{"compound": "(0001) face of beta-Si3N4 carrying 6.0 NH2 and 6.0 NH groups per square nanometer", "system": "etch step (*N)SiF3 + HCl(g) + NH3(g) → *NH + NH3(g) + SiClF3(g) (HCl breaking the last Si-N back bond, with NH3 as the proton's relay; once the site has reacted with 2 HF), simulation cell of 1.50 nm²", "method": "r2SCAN+rVV10", "dipole moment change Δμ_z per cell (z pointing out of the surface, after minus before the step, any volatile product removed) [e Å]": 0.37}
{"compound": "V_O in a-In-Zn-O (In:Zn = 1:3)", "method": "HSE06 (relaxed in HSE06)", "remark": "a learned potential made the glass; not checked against measurements", "sample-to-sample standard deviation of the long-range migration barrier out of the deepest site, charge state +2 [eV]": 0.18}
{"compound": "SnAg3", "space_group": "Pmmn, #59", "system": "D0ₐ-type (b < c < a), uniaxial tensile stress along [100]", "method": "RPBE", "remark": "not checked against measurements", "ε_eng at peak tensile stress [%]": 9.4}
{"compound": "a-HfO2 functionalized with OH at 6.7 groups/nm²", "system": "N atom (in C12H29N3Ta; bonded to C and Ta) of the adsorbed product of the step O-H* + Ta(NtBu)(NEt2)3 → O-Ta(NtBu)(NEt2)2* + HNEt2, surface concentration Γ = 0.84 nm⁻²", "method": "r2SCAN on r2SCAN+rVV10 geometries", "remark": "one small patch, and a learned potential made the glass; the product may have lower forms", "ground-state partial charge on N from Bader analysis [e]": -1.27, "Bader charge of N with the core hole (hole charge included) [e]": -1.13, "gain in QTAIM electron population of the adsorbate due to the core hole (exaggerates the charge transfer)": 0.17}
{"compound": "Ru(0001), with a quarter layer of O in hcp hollows (2×2)", "system": "band of the umbrella of CH3 bonded to Al (one mode per cell) at the reacting site after the step AlMe3 → AlMe2* + Me*, 1.0 nm² cell", "method": "GGA-PBEsol", "remark": "not checked against measurements; the product may have lower forms", "infrared intensity I_⊥ (per cell, field perpendicular to the surface plane) [km/mol]": 1.6}
{"compound": "amorphous ternary oxide containing indium and zinc in a mole ratio of 5 to 1", "system": "O atom (bonded to 2 In and 2 Zn; 3.02 Å from the defect) at interstitial H (charge -1; as H on metal; nearest metals In at 1.8 Å, In at 1.9 Å, In at 2.1 Å, Zn at 3.1 Å and In at 3.4 Å)", "method": "HSE06 on r2SCAN geometries", "remark": "such values missed their lab check; a learned potential made the glass; the structure isn't a minimum in HSE06; usually not the lowest form at this charge", "¹⁷O quadrupole coupling C_Q (eQV_zz/h) [MHz]": -1.95}
{"compound": "amorphous Al2O3 on amorphous InGaZnO4", "system": "In atom (bonded to 4 O at 2.07 to 2.31 Å and 1 S at 2.46 Å; bonded to the added S; 1.2 Å into the amorphous InGaZnO4 from the interface) at an O vacancy with added S (charge 0; 0.3 Å into the amorphous Al2O3 from the interface) in a stack", "method": "PBEsol ΔSCF on HSE06 geometries", "remark": "atoms' shifts narrowly missed their lab check; one small model of the interface; includes a wider rearrangement of the stack", "E_B − ⟨E_B⟩ for In 3d (average taken inside the amorphous InGaZnO4 without the defect) [eV]": 0.49, "initial-state part of ΔE_B(In 3d) w.r.t. the mean E_B of interior sites in amorphous InGaZnO4 with the defect absent [eV]": 0.57, "In 3d CLS, screening part (ref. mean line inside defect-free a-InGaZnO4) [eV]": -0.08}
{"compound": "non-crystalline Y2Si2O7", "system": "one Ne atom", "method": "r2SCAN+rVV10", "remark": "not checked against measurements; a learned potential made the glass", "median of E_TS − E_gas for permeation over 5 cells (TS: highest point of the easiest path through the glass, gas: free-gas reference state) [eV]": 1.93, "ZPE-corrected E_a for permeation (energy maximum on the lowest-barrier route through the amorphous solid, relative to the free gaseous permeant, median of 5 cells) [eV]": 1.97, "median percolation barrier for diffusion through 5 glass cells, each measured from its deepest site [eV]": 1.96, "E_top − E_site for diffusion, ZPE included (highest point of the easiest path through the glass above the lowest-energy site, 5-cell median) [eV]": 1.98}
{"compound": "amorphous InGaZnO4 (a-InGaZnO4)", "system": "In atom (with a share of the trapped electrons; neighbours O at 2.14, 2.18 and 2.33 Å; nearest metal Zn at 2.70 Å; 1.86 Å from the defect) at an O vacancy holding one H (charge -1; as H on metal; the missing O was bonded to 1 In, 1 Ga and 1 Zn; nearest metals Zn at 1.7 Å, In at 1.9 Å, Ga at 2.3 Å, Ga at 2.6 Å and Ga at 3.1 Å)", "method": "LAK on r2SCAN geometries", "remark": "such values missed their lab check, which had only other elements; a learned potential made the glass; it may ionize in a larger cell; metals trap two of the electrons, and in HSE06 such forms are almost never as stable as charge +1", "indium-115 quadrupolar coupling C_Q [MHz]": -361, "electric-field-gradient (EFG) asymmetry η": 0.67}
{"compound": "h-boron nitride", "system": "complex of an Al-on-B substitution and a Be-on-B substitution, at the measured lattice, charge +1, spin 1, about C1 symmetry, nucleus: N with 2 B at 1.42 to 1.44 Å and 1 Al at 1.78 Å, 2.83 Å from the atom with the most spin", "method": "r2SCAN on HSE06 geometries", "¹⁴N nuclear quadrupole coupling constant [MHz]": -1.89, "∫(ρ↑ − ρ↓) dV over the atom's Voronoi cell [electrons]": 0.184}
{"compound": "gas-phase dissociative ionization e⁻ + CoCp(CO)(thf) → CoCp(thf) + CO⁺ + 2 e⁻", "system": "thf: tetrahydrofuran", "method": "ωB97M-V//ωB97X-D3(BJ)", "remark": "not checked against measurements; the double hybrid and the other functionals disagree; a ground state's spin is unsure", "thermodynamic energy threshold E_thr at 0 K [eV]": 15.41}
{"compound": "α-quartz SiO2(0001) (bare, siloxane-bridged surface, no silanols)", "system": "etch step (*O)2SiF2 + HCl(g) → (*O)SiClF2 + *OH (HCl breaking the Si-O back bond; once the site has reacted with 2 HF), simulation cell of 1.44 nm²", "method": "rev-vdW-DF2//r2SCAN+rVV10", "remark": "not checked against measurements", "energy change on adsorption of the intact reactant (negative if bound) [eV]": -0.21, "relative energy of the product (separated reactants = 0) [eV]": 0.17, "ΔE_rxn (separated reactants → product, best site found) [eV]": -0.09}
{"compound": "amorphous InGaZnO4 capped with amorphous SiO2", "system": "O atom (bonded to 1 H at 1.00 Å, 1 Ga at 1.86 Å and 2 Zn at 2.13 to 2.28 Å; bonded to the added H; 6.8 Å into the amorphous InGaZnO4 from the interface) at W on Ga's site with added H (charge +4; 6.8 Å into the amorphous InGaZnO4 from the interface) in a stack", "method": "HSE06 ΔSCF", "remark": "atoms' shifts narrowly missed their lab check; one small model of the interface; includes a wider rearrangement of the stack; an unsure alignment", "O 1s core-level shift relative to the same atom in the defect-free structure [eV]": 2.61}
{"compound": "amorphous In2O3 (a-In2O3)", "system": "O atom (bonded to 4 In; 3.20 Å from the defect) at interstitial H (charge -1; as a hydroxyl; nearest metals In at 2.5 Å, In at 2.6 Å, In at 2.6 Å, In at 2.7 Å and In at 3.0 Å)", "method": "r²SCAN", "remark": "not checked against measurements; a learned potential made the glass; it may ionize in a larger cell; metals trap two of the electrons, and in HSE06 such forms are almost never as stable as charge +1; includes a lasting rearrangement of the glass; without the cell's charged background, about 0.2 eV higher per unit of positive charge; with the core hole its sign may differ", "initial-state O 1s core-level binding energy shift relative to the O average in the defect-free film [eV]": 0.15, "initial-state O 1s core-level binding energy shift relative to the same atom in the defect-free structure [eV]": -0.33}
{"compound": "heavily doped Si (Fd-3m) with O substituting for 0.781% of the host atoms (3.9×10²⁰ cm⁻³)", "system": "periodically repeated neutral impurities of C_2v symmetry, r2SCAN lattice of the pure host, spin-orbit coupling not included", "method": "r²SCAN", "remark": "not checked against measurements", "doping-induced valence band edge shift (aligned at the host cores) [eV]": -0.039, "spectral weight retained by the valence band edge [%]": 89, "projection of the VBM state onto O [%]": 0.6, "host-core-aligned shift of the conduction band minimum (CBM) with doping [eV]": 0.006, "spectral weight retained by the conduction band edge [%]": 93, "fraction of the conduction band edge state on oxygen [%]": 0.6}
{"compound": "alpha-Al2O3", "space_group": "R-3c", "system": "Ca on Al's site next to F on O's site, charge +1, spin 1/2, about C1 symmetry", "method": "PBEsol on HSE06 geometries", "total aluminum spin population [electrons]": -0.01, "total calcium spin population [electrons]": 0.01, "total fluorine spin population [electrons]": 0.00, "total oxygen spin population [electrons]": 0.99}
{"compound": "reaction Ir(C2H4)2(Cp)* → Ir(C2H4)2* + (Cp)* on Ir(211) precovered with 5.5 H per nm²", "system": "in-plane cell area 1.82 nm²", "method": "optB88-vdW//rev-vdW-DF2", "remark": "the same calculation in rev-vdW-DF2 missed its lab check on clean surfaces' barriers; the barrier may be far too high, as the path may not begin at the reactant's lowest pose; the clean surface was searched harder than the layer", "TS energy shift, covered minus clean surface, gas-referenced [eV]": 3.14}
{"compound": "MoO2I2* → MoOI2* + O* on Mo(321) precovered with 7.2 CO/nm²", "system": "in-plane cell area 1.11 nm²", "method": "rev-vdW-DF2", "remark": "this method missed its lab check on clean surfaces' barriers; the layer rearranges into a higher form than its reference, and a lower one may exist; it may split as it lands; the saddle has no imaginary mode on a rigid slab; the surface itself rearranges", "forward activation barrier from the adsorbed reactant [eV]": 0.27}
{"compound": "bare Al(111)", "system": "ordered monolayer of the thiol C11H25NS (R-SH → RS* + ½ H2, R = 11-aminoundecyl)", "method": "BEEF-vdW on rev-vdW-DF2 geometries", "remark": "this kind of calculation missed its lab check", "grafting density σ with minimum energy per molecule (σ = 3.63, 4.15 or 4.84) [molecules/nm²]": 3.63}
{"compound": "Sr5Ti4O13:Hf (Ruddlesden-Popper structure, 1 Hf in place of Ti per 2 f.u.)", "system": "C2 crystal, free of mechanical stress", "method": "r2SCAN+rVV10", "remark": "not checked against measurements", "theoretical E_g [eV]": 2.24}
{"compound": "HfZrO4", "space_group": "Pc", "system": "Ti on Hf's site next to interstitial H, polar orthorhombic phase, Hf and Zr in alternate (001) planes, charge -3, spin 1, about C1 symmetry, nucleus: Hf with 7 O at 2.04 to 2.28 Å, 3.53 Å from the atom with the most spin", "method": "PBEsol on HSE06 geometries", "remark": "hardly checked against measurements for such a metal; the isotropic part lacks core polarization", "isotropic component of the ¹⁷⁷Hf hyperfine tensor [MHz]": 2.38, "dipolar ¹⁷⁷Hf hyperfine coupling constant T (A∥ = a_iso + 2T) [MHz]": 0.16}
{"compound": "single Mg adatom at a triangular-microfacet step edge (B step) on the (111) face of Ag", "method": "RPBE", "remark": "the same calculation in r2SCAN+rVV10 missed its lab check on metal adatoms", "adatom binding energy at the foot of the step, relative to the free atom (negative if bound) [eV]": -1.512}
{"compound": "amorphous ternary oxide containing indium and zinc in a mole ratio of 1 to 1", "system": "O atom (bonded to 2 In and 2 Zn; 3.19 Å from the defect) at an O vacancy holding one H (charge +1; as H on metal; the missing O was bonded to 1 In and 3 Zn; nearest metals Zn at 2.0 Å, In at 2.2 Å, Zn at 2.3 Å, In at 3.0 Å and Zn at 3.1 Å)", "method": "LAK on r2SCAN geometries", "remark": "such values missed their lab check; a learned potential made the glass; includes a lasting rearrangement of the glass", "¹⁷O quadrupole coupling C_Q (eQV_zz/h) [MHz]": 2.14}
{"compound": "amorphous GeSe2", "system": "one HCl molecule, at one cell's bottleneck, centred 1.69 Å from the nearest atom of the undisturbed glass, closest contact H to Se 2.20 Å, at the transition state", "method": "r2SCAN+rVV10", "remark": "a learned potential made the glass; the gas only turns or shifts at the saddle; the barrier is only a lower bound for its path; a lower path may be missing; the top is approximate, as no saddle converged", "ω_harm of the guest (highest mode, fixed host) [cm⁻¹]": 2290, "2nd highest harmonic frequency of the guest (host atoms fixed) [cm⁻¹]": 530, "3rd highest harmonic frequency of the guest (host atoms fixed) [cm⁻¹]": 420, "4th highest harmonic frequency of the guest (host atoms fixed) [cm⁻¹]": 140, "5th highest harmonic frequency of the guest (host atoms fixed) [cm⁻¹]": 130}
{"compound": "pristine AlN (10-10) facet", "system": "N atom (bonded to 2 C and Hf) of intact adsorbed Hf(NEtMe)4, surface concentration Γ = 0.59 nm⁻²", "method": "r2SCAN ΔSCF on r2SCAN+rVV10 geometries", "remark": "its lab check passed, but had no case like this; partly dissociated, with a bond stretched by over 18%; at best metastable, as a reacted form is lower", "N 1s BE (vs. E_vac of the adsorbate-free surface, one-point calibration to experiment) [eV]": 402.98, "binding energy offset of the nitrogen 1s photoemission peak from the substrate's own peak [eV]": 1.87, "initial-state N 1s chemical shift referenced to the substrate signal [eV]": 1.48, "final-state relaxation term in BE(N 1s) − BE(substrate N 1s) [eV]": 0.39}
{"compound": "rutile SnO2(110) fluorinated to a coverage of 9.3 F atoms/nm²", "system": "reaction Sn* + 4 F* + 2 C2H6(g) → Sn vacancy + SnF2(C2H5)2(g) + 2 HF(g) at a top Sn atom (originally bonded to 5 O and 1 F), surface area of 1.29 nm² per cell", "method": "RPBE//r2SCAN+rVV10", "remark": "r2SCAN+rVV10 missed its lab check on which materials etch; sensitive to the slab's thickness", "overall ΔE per removed atom [eV]": 3.76}
{"compound": "the gas-phase dissociative electron attachment e⁻ + Pd(OH)(hfac) → Pd(OH)⁻ + hfac", "system": "hfac: hexafluoroacetylacetonato", "method": "ωB97M-V//ωB97X-D3(BJ)", "remark": "not checked against measurements", "thermodynamic energy threshold E_thr at 0 K [eV]": 1.66}
{"compound": "AlTiN2", "space_group": "I41/amd, #141", "system": "Br at a vacancy trap on the N sublattice, Br, neighbours 3×Al, 3×Ti, 10×N, cost of the vacancy included, Br sourced from Br2 gas, extracted N returned to the pure element", "method": "r2SCAN+rVV10 on rescaled r2SCAN geometries", "remark": "not checked against measurements", "E_sol (no ZPE) [eV]": 7.91, "energy of solution corrected for zero-point vibrations using r2SCAN frequencies [eV]": 7.95}
{"compound": "extra Y atom in amorphous SiO2 with one OH group per six Si", "system": "q = +1, E_F = E_g/2 above the VBM, average of the lowest-energy sites of all cells", "method": "PBEsol on r2SCAN geometries", "remark": "not checked against measurements; the glass is a bond-switching model", "heat of solution relative to bulk Y [eV]": -3.11, "insertion energy relative to an isolated Y atom [eV]": -7.72}
{"compound": "bilayer of GaSe-type Ga2SSe (S-Ga-Ga-Se from the bottom) on ZrS2 in AbC BaaB stacking", "system": "anion positions in capital letters, lowest plane first, strained to remove the lattice mismatch", "method": "rev-vdW-DF2 with spin-orbit coupling", "remark": "not checked against measurements", "valence band edge vs. the vacuum level above the top surface (at 0.14 of the way along Γ→K) [eV]": -5.967, "wavefunction weight on layer 1 from the bottom at the valence band edge E_v [%]": 13, "wavefunction weight on layer 2 from the bottom at the valence band edge E_v [%]": 87, "conduction band minimum at M relative to the top vacuum level [eV]": -5.242, "fraction of the CBM probability density in layer 1 from the bottom [%]": 99, "fraction of the CBM probability density in layer 2 from the bottom [%]": 1}
{"compound": "OH/H-terminated Ge(100)-(2×1) (one of each per dimer, all OH on the same side of the dimer row)", "system": "surface Ge atom (bonded to O and 2 Ge, and to F of the adsorbate; 1.7 Å below the adsorbate-free surface's top heavy atom) beside reacted XeF2 (split into Xe (with no bond to the surface) and 2 × F (on Ge)), surface concentration Γ = 0.78 nm⁻²", "method": "r2SCAN on r2SCAN+rVV10 geometries", "remark": "other products may be lower", "ground-state partial charge on Ge from Bader analysis [e]": 1.17, "Bader charge of Ge with the core hole (hole charge included) [e]": 1.12}
{"compound": "zinc-blende GaAs", "space_group": "F-43m", "system": "Y on Ga's site, neutral", "method": "HSE06 (partly with r2SCAN force constants) + T-matrix", "remark": "not checked against measurements; from a small supercell, whose images affect the defect strongly", "lowest resonant phonon-scattering frequency, sharp or broad, from the scattering phase shifts [THz]": 1.5}